{"formula": "one Na atom on free-standing pristine monolayer 1T-HfSe2", "case": "at the transition state for passing through", "xc": "r2SCAN+rVV10", "remark": "the spin state depends on the k-mesh", "μ_Na (Hirshfeld) [Bohr magnetons]": 0.00, "total magnetic moment [Bohr magnetons]": 1}
{"formula": "lone sodium adatom on suspended monolayer 1H-MoTe2 with a molybdenum monovacancy", "case": "at the energy maximum along the penetration reaction coordinate", "xc": "r2SCAN+rVV10", "remark": "the spin state depends on the k-mesh", "μ_Na (Hirshfeld) [Bohr magnetons]": 0.01, "total magnetic moment [Bohr magnetons]": 1}
{"formula": "single Na atom on freestanding pristine monolayer 1H-WSe2", "case": "at its adsorption site", "xc": "r2SCAN+rVV10", "remark": "the spin state depends on the k-mesh", "μ_Na (Hirshfeld) [Bohr magnetons]": 0.01, "total magnetic moment [Bohr magnetons]": 1}